formula  symmetry  system  theory  average distance from Ga to its 4 nearest neighbors [Å]  average distance from Al to its 4 nearest neighbors [Å]
monoclinic Al3Ga3Sb2As4  Pm  superlattice, 1/1 stacking  GGA-PBE  2.565  2.557